Calculations on Zr2ZnIn5 in Pbam with DFT-r2SCAN yield an electron occupation of the 4d subshell per zirconium atom of 3.4, a zirconium 4d band centre (filled states only, Fermi level at zero) of -2.33 eV, an electron occupation of the 3d subshell per zinc atom of 10, a zinc 3d band centre (filled states only, Fermi level at zero) of -7.90 eV, an electron occupation of the 5s subshell per indium atom of 1.1 and an indium 5s band centre (filled states only, Fermi level at zero) of -6.36 eV.
Calculations on La2CoIn in #123 with DFT-r2SCAN yield an electron occupation of the 5d subshell per lanthanum atom of 2.3, a lanthanum 5d band centre (filled states only, Fermi level at zero) of -1.74 eV, an electron occupation of the 4f subshell per lanthanum atom of 0.2, a lanthanum 4f band centre (filled states only, Fermi level at zero) of -1.11 eV, an electron occupation of the 3d subshell per cobalt atom of 7.7 and a cobalt 3d band centre (filled states only, Fermi level at zero) of -2.01 eV.
With r2SCAN+rVV10, we obtain for Sr12P5N2 in #12 an electron occupation of the 3p subshell per phosphorus atom of 4.9, a phosphorus 3p band centre (filled states only, Fermi level at zero) of -2.37 eV, an electron occupation of the 2p subshell per nitrogen atom of 4.8 and a nitrogen 2p band centre (filled states only, Fermi level at zero) of -2.15 eV.
With r2SCAN+U, we obtain for tetragonal strontium chromite in #123 an electron occupation of the 3d subshell per chromium atom of 4.0, a chromium 3d band centre (filled states only, Fermi level at zero) of -3.54 eV, an electron occupation of the 2p subshell per oxygen atom of 5.0 and an oxygen 2p band centre (filled states only, Fermi level at zero) of -3.13 eV.
Calculations on YBO2Te in #36 with DFT-r2SCAN yield an electron occupation of the 4d subshell per yttrium atom of 1.5, an yttrium 4d band centre (filled states only, valence band top at zero) of -3.65 eV, an electron occupation of the 2p subshell per boron atom of 1.0, a boron 2p band centre (filled states only, valence band top at zero) of -8.08 eV, an electron occupation of the 2p subshell per oxygen atom of 4.7 and an oxygen 2p band centre (filled states only, valence band top at zero) of -6.19 eV.
Calculations on SnW2O8 in #13 with DFT-r2SCAN yield an electron occupation of the 5s subshell per tin atom of 0.6, a tin 5s band centre (filled states only, valence band top at zero) of -6.84 eV, an electron occupation of the 5p subshell per tin atom of 0.8, a tin 5p band centre (filled states only, valence band top at zero) of -4.44 eV, an electron occupation of the 5d subshell per tungsten atom of 3.1 and a tungsten 5d band centre (filled states only, valence band top at zero) of -3.87 eV.
Calculations on Gd3NiSi2 in #62 with DFT-r2SCAN yield an electron occupation of the 3p subshell per silicon atom of 3.2 and a silicon 3p band centre (filled states only, Fermi level at zero) of -2.00 eV.
Calculations on La8Ru2Rh3 in C2/m with DFT-r2SCAN yield an electron occupation of the 5d subshell per lanthanum atom of 2.0, a lanthanum 5d band centre (filled states only, Fermi level at zero) of -1.94 eV, an electron occupation of the 4f subshell per lanthanum atom of 0.2, a lanthanum 4f band centre (filled states only, Fermi level at zero) of -1.91 eV, an electron occupation of the 4d subshell per ruthenium atom of 7.5 and a ruthenium 4d band centre (filled states only, Fermi level at zero) of -1.99 eV.